First-principles data

the reaction IrCp(CO)2* → Ir(CO)2* + (Cp)* on Si-terminated IrSi(011) (axes b < a < c) was studied in RPBE//rev-vdW-DF2 (remark: this method puts whole depositions too far uphill), where its ΔE_rxn (species adsorbed separately) equals -1.27 eV.
amorphous InGaZnO4 with one O atom replaced by N (oxygen site, original nearest neighbors: Ga 1.82 Å, In 2.10 Å, In 2.11 Å) was studied in HSE06 (relaxed in HSE06) (remark: a learned potential made the glass; not checked against measurements, and a related check on crystals missed; one site in one model), where its U_eff equals 1.20 eV.
Within r2SCAN meta-GGA, a free-standing 1.16 nm thick (100) film of iridium (Ir) (Fm-3m, #225) (6 atomic planes, ordered array of 6.7 O adatoms per nm² on the upper surface, at 300 K, current flow in the [011] direction, resolved by projecting onto atom-centered spheres) is found to have a ballistic conductance projected onto layer 6 from the top, normalized to the total of 19.3 %.
I in place of one Si atom 5.6 Å below the Si-terminated ZrSi2(021) surface (axes c < a < b) was studied in rev-vdW-DF2, where its height of I relative to the top atomic plane of the clean surface equals -5.48 Å, its off-site displacement of I equals 0.13 Å, its nearest I–Zr separation equals 2.78 Å, its nearest I–Si separation equals 2.83 Å, its q_Bader(I) equals -0.72 e and its greatest distance moved by a host atom equals 0.86 Å.
Within B2GP-PLYP-D3(BJ)//ωB97X-D3(BJ), dissociative electron attachment to gas-phase CoCl2(NH3) yielding Cl⁻ and CoCl(NH3) (remark: not checked against measurements; spin-contaminated) is found to have a thermochemical onset at 0 K of -0.08 eV.
AlH3I_ad → AlH3_ad + I_ad on Al-terminated γ-TiAl (110) was studied in r2SCAN+rVV10//rev-vdW-DF2 (remark: the same calculation in rev-vdW-DF2 missed its lab check; a bond is so stretched that an adsorbate may be little more than its pieces; the slab's lower magnetic state isn't used), where its barrier height from the adsorbed reactant to the transition state equals 0.62 eV.
Within DFT (PBEsol), polar orthorhombic (Pca21) HfO2 with uncompensated vacancies on 3.12% of the O sites (stress-free, Hf32O62 cell) (remark: not checked against measurements) is found to have a Hill-averaged bulk modulus of 212 GPa and a polycrystalline shear modulus in the Hill approximation of 111 GPa.
The reaction OH(surface) + 1/2 Cl2(g) → Cl(surface) + 1/2 O2(g) + 1/2 H2(g) on GaN(0001) with every outermost Ga singly capped (OH:H2O = 3:1), following OH → Cl ligand exchange at 5.7 nm⁻² (in-plane supercell area: 1.05 nm2) was studied in RPBE//r2SCAN+rVV10 (remark: not checked against measurements; a rebuilt layer, which a real surface needn't reach; the polar slab has an unscreened field; the starting surface has a lower form), where its avg. reaction energy, zero to current coverage equals 1.05 eV.